DFT results

Within r²SCAN, interstitial H near the interface of SiO2 on relaxed Si0.25Ge0.75(001) (8.6 Å into the Si0.25Ge0.75 from interface 1, bonded to 1 Ge + 1 Si at charge +1, bonded to 1 Si at charge -1, Fermi level at the VBM of Si0.25Ge0.75, against H2 molecules) (remark: one site in one model; not checked against measurements) is found to have an E_f (q = +1) of 1.28 eV, an E_f (q = 0) of 1.65 eV and an E_f (q = -1) of 1.57 eV.
interstitial Cl in amorphous In-Ga-O with an In/Ga atomic ratio of 1/2 (at a site where it rests at charge -1 as a chloride ion, with Cl bonded to Ga at 2.18 Å, Fermi level at the conduction band minimum, against ½Cl2) was studied in HSE06 (remark: a learned potential made the glass; not checked against measurements; one site in one model; includes a lasting rearrangement of the glass), where its E_f (q = -1) equals -0.64 eV.
Within HISS, interstitial H near the interface of amorphous HfO2 on amorphous SiO2 (0.1 Å into the amorphous HfO2 from interface 1, bonded to 1 O at charge +1, bonded to 1 Si at charge -1, Fermi level at the VBM of amorphous HfO2, against H2 molecules) (remark: one site in one model; not checked against measurements) is found to have an E_f (q = +1) of -3.34 eV.
Within RPBE//rev-vdW-DF2, AlH(CH3) adsorbed on the Cp-precovered, Al/Ni-terminated NiAl(110) surface (2.4 Cp/nm²) (surface cell area 1.64 nm²) (remark: the same calculation in rev-vdW-DF2 missed its lab check on clean surfaces; the search may have missed a lower arrangement of the layer) is found to have an E_form (ref. Al(s), CH4(g)) of 0.14 eV.